Simulation summary

Task: estimate the DFT-r2SCAN result for a vacancy of O in wurtzite ZnO [P63mc] (in its lowest form at each charge) (remark: not checked against measurements).
Answer: minimum principal component of the elastic dipole tensor, charge state +2, Fermi level at the valence band maximum (positive for expansion) 12.0 eV, intermediate principal double-force moment of the defect (elastic dipole, positive = expansive), charge +2, Fermi level at the top of the valence band 14.7 eV and largest eigenvalue of the defect force-dipole tensor at charge +2, with the Fermi level at the valence band edge (positive when the defect expands the lattice) 14.7 eV

Q: What does DFT-r2SCAN give for interstitial Ir in wurtzite GaN [P63mc] (in its lowest form at each charge) (remark: not checked against measurements)?
A: The lowest eigenvalue of the elastic dipole tensor in charge state 0 (positive for lattice expansion) is 23.6 eV, the intermediate principal elastic dipole component, charge 0 (sign convention: positive = expansive) is 27.8 eV and the maximum eigenvalue of the elastic dipole tensor P_ij for q = 0 (positive = expansive) is 34.2 eV.